Calculated properties

| formula | case | functional | remark | ZPE(TS) − ZPE(free gas) − ZPE(empty glass) [eV] | zero-point vibrational energy correction to the reaction energy (isolated molecule and bare glass as reactants) [eV] |
|---|---|---|---|---|---|
| amorphous-phase AlN | reaction Al-N + NH3 → Al-NH2 + H-N of one molecule with one Al-N bond, one representative scissile bond (1.84 Å), attacked Al centre bound to 4 N, leaving-group N bound to 4 Al at 85°, 126° and 129° to the scissile bond | r2SCAN+rVV10 | a learned potential made the glass; other bonds change too; the attacked bond doesn't fully break; includes a lasting rearrangement of the glass | 0.01 | 0.12 |